Computed values

Calculations on monoclinic CuZr2N2Se2 (P2/m) with GGA-PBEsol yield a volume of 16.2 Å³/atom.
Calculations on CaYZnSbO6 (Pc) with r²SCAN+rVV10 yield a bulk modulus of 165 GPa.
With r²SCAN+rVV10, we obtain for the (012) orthorhombic indium(I) tetrafluoroborate surface (Pnma) a surface energy of 0.21 J/m2.
With DFT-LDA, we obtain for orthorhombic Zr6Al4N3 (Cmcm) a shear modulus of 94 GPa and a Young's modulus of 236 GPa.
Calculations on the (10-10) hexagonal molybdenum diboride surface (P6_3/mmc) with r²SCAN yield a surface energy of 2.86 J/m2.
With phonons alone in PBEsol, at 300 K, we obtain for Ti5N4 (I4/m) a mean free path of electrons at 300 K of 3.4 nm.
With the study of doping limits (r²SCAN, against HSE06's band edges), we obtain for InGaO3 II a p-type doping limit above the valence-band top of 1.22 eV and a n-type doping limit below the conduction-band bottom of -1.59 eV.
With r²SCAN, we obtain for tetragonal MgPt5Si (P4/mmm) a bulk modulus of 207 GPa.